Calculated properties

crystal; space group; system; functional; tensile surface stress averaged over directions [N/m]
Pd8Al21 (101) surface; I4_1/a; top layer Al, then PdAl3; r²SCAN; 2.1